First-principles data

Compound & Space group & experiment & Method & Result \\
\hline
ordered Cs0.75Rb0.25Ag & Im-3m & - & r²SCAN+rVV10 & V/N 40 Å^3/atom \\
KSb5S8 & Pc & optical gap 1.82 eV (crystalline) & DFT-HSE06 & computed smallest valence-to-conduction band separation at the same k-point 2.22 eV \\
CuGaI4 & I-4 & - & r²SCAN, of the electrons alone, at long wavelengths & birefringence Δn 0.105; refractive index n 2.206 \\
MoO3·H2O & P21 & - & a switching path (energies and Berry phases in r²SCAN) & ideal switching field 16.5 MV/cm \\
B2 ZrRu & Pm-3m & - & DFT-r2SCAN & bandwidth of hyperbolic dispersion 0.00 eV; metric chroma (C*) 3; color coordinate L* 76; a* (+ red, − green) 2; color coordinate b* 2; lowest plasma energy Ep over electric-field directions 4.79 eV \\
LiMg2Tl5 & P4/mmm & - & the learned potential PET-MAD & energy above the crystal of the most stable alternative structure found, with both relaxed and evaluated by a machine-learned potential -12 meV per atom \\
InAlTe3 & Cc & - & r²SCAN+rVV10 & ΔEf -0.5 eV/atom \\
Cs4RbAu2Cl3 & Amm2 & - & r²SCAN+rVV10 & ρ_calc 5.41 g/cm^3; energy relative to competing phases 11 meV per atom; cohesive energy 3.06 eV/atom \\
indium sesquiselenide (In2Se3) & Cc & - & r²SCAN+rVV10 & average effective mass of the heavier carrier 0.72 mₑ \\
PbUO2F4 & P-3m1 & - & DFT-r2SCAN & ΔEf -3.1 eV/atom \\
wurtzite boron monophosphide & - & - & DFT-PBEsol & constant-volume pressure rise per kelvin at room temperature from DFT-PBEsol 1.45 MPa/K; magnitude of the PBEsol mean coefficient of linear thermal expansion αL at room temperature 2.9 ppm/°C \\
tantalum oxide phosphate (TaO(PO4)) & Ama2 & - & G0W0 from r²SCAN (with r²SCAN's spin-orbit coupling added) & computed Eg^dir (G0W0+SOC) 5.97 eV; computed minimum direct gap minus fundamental gap from G0W0 with spin-orbit coupling 0.05 eV \\